| crystal | method | result | observed |
|---|---|---|---|
| boron arsenide (110) (F-43m)/beryllium silicon nitride (010) (Pna21) stack | r²SCAN+rVV10 with HSE06 band edges | valence band offset Ev(BAs) − Ev(BeSiN2) 2.92 eV; conduction band offset Ec(BAs) − Ec(BeSiN2) -1.83 eV | - |
| F-43m GaAs(110) on Pm-3m SrTiO3(110) | r²SCAN+rVV10 with HSE06 band edges | valence band offset Ev(GaAs) − Ev(SrTiO3) 3.16 eV; conduction band offset Ec(GaAs) − Ec(SrTiO3) 1.13 eV | the interface of GaAs with SrTiO3: valence band offset = 2.5 eV (GaAs's edge is the higher, film, oxide grown by MBE, XPS), conduction band offset = 0.6 eV (in size, film, MBE oxide, XPS) |
| HgCdO2(100) (C2/m)/lead fluorobromide (001) (P4/nmm) stack | r²SCAN+rVV10 with HSE06 band edges | valence band offset Ev(HgCdO2) − Ev(PbBrF) 0.360 eV; conduction band offset Ec(HgCdO2) − Ec(PbBrF) -1.05 eV | - |
| lanthanum oxyselenide (01-11) (P-3m1)/KLaO2(10-14) (R-3m) stack, fit 2 | r²SCAN+rVV10 with HSE06 band edges | valence band offset Ev(La2O2Se) − Ev(KLaO2) 1.19 eV; conduction band offset Ec(La2O2Se) − Ec(KLaO2) -0.676 eV | - |
| C2/c LaNbO4(010) on I41/amd TiO2(101) | r²SCAN+rVV10 with HSE06 band edges | valence band offset Ev(LaNbO4) − Ev(TiO2) -0.297 eV; conduction band offset Ec(LaNbO4) − Ec(TiO2) 1.37 eV | - |
| gallium arsenide (111)B (F-43m)/cadmium sulfide (10-10) (P63mc) stack | r²SCAN+rVV10 with HSE06 band edges | valence band offset Ev(GaAs) − Ev(CdS) 1.28 eV; conduction band offset Ec(GaAs) − Ec(CdS) 0.395 eV | - |
| InGaO3(10-12) (P63/mmc)/tin dioxide (110) (P42/mnm) stack | r²SCAN+rVV10 with HSE06 band edges | valence band offset Ev(InGaO3) − Ev(SnO2) 0.272 eV; conduction band offset Ec(InGaO3) − Ec(SnO2) 0.716 eV | - |
| zinc diselenide (100) (Pa-3)/thorium oxysulfide (001) (P4/nmm) stack | r²SCAN+rVV10 with HSE06 band edges | valence band offset Ev(ZnSe2) − Ev(ThOS) 1.44 eV; conduction band offset Ec(ZnSe2) − Ec(ThOS) 1.25 eV | - |
| NbBO4(110) (I41/amd)/alumina(01-12) (R-3c) stack | r²SCAN+rVV10 with HSE06 band edges | valence band offset Ev(NbBO4) − Ev(Al2O3) 0.287 eV; conduction band offset Ec(NbBO4) − Ec(Al2O3) -3.61 eV | - |
| indium arsenide (110) (F-43m)/calcium titanate (100) (Pnma) stack | r²SCAN+rVV10 with HSE06 band edges | valence band offset Ev(InAs) − Ev(CaTiO3) 2.69 eV; conduction band offset Ec(InAs) − Ec(CaTiO3) -0.950 eV | - |
| Cmc21 Si2N2O(110) on R32 Ga7Te10(01-12) | r²SCAN+rVV10 with HSE06 band edges | valence band offset Ev(Si2N2O) − Ev(Ga7Te10) -1.57 eV; conduction band offset Ec(Si2N2O) − Ec(Ga7Te10) 3.60 eV | - |
| strontium orthovanadate (01-12) (R-3m)/copper indium sulfide (110) (I-42d) stack | r²SCAN+rVV10 with HSE06 band edges | valence band offset Ev(Sr3V2O8) − Ev(CuInS2) -2.93 eV; conduction band offset Ec(Sr3V2O8) − Ec(CuInS2) 1.11 eV | - |